Calculated properties

Calculations on KNaMnO2 in C2/c with r2SCAN+U yield a formation energy per atom of -1.59 eV atom⁻¹.

Calculations on tetragonal AgCdCuSe4Sn in I-4, no. 82 with r2SCAN+rVV10 yield a formation energy per atom of -0.40 eV atom⁻¹.

With DFT-r2SCAN, we obtain for full-Heusler MgPd2Sb a formation energy per atom of -0.59 eV atom⁻¹.

Measurements on ORb2 (Fm-3m) find a formation enthalpy of -82.9 kcal/mol, or -1.2 eV/atom (298 K). Calculations on antifluorite ORb2 with DFT-r2SCAN yield a formation energy per atom of -1.06 eV atom⁻¹.